Calculated properties

| Formula | Symmetry | Method | Result |
|---|---|---|---|
| B4 Hf1 Ni2 | Immm | DFT-r2SCAN | unscreened plasma energy of free electrons 3.67 eV; least unscreened plasma energy over polarisations 3.29 eV; lowest plasmon 21.61 eV; sunlight absorbed by an opaque piece 47 %; daylight through a 10 nm film 28 %; width of hyperbolic range 0.00 eV |
| BaNiGa | C2/m | r2SCAN+rVV10 | elastic constant (C44) 4.3 GPa; elastic constant (C55) 10.2 GPa; elastic constant (C66) 3.8 GPa; elastic constant (C15) -3.6 GPa; elastic constant (C25) 1.5 GPa; elastic constant (C35) 0.0 GPa |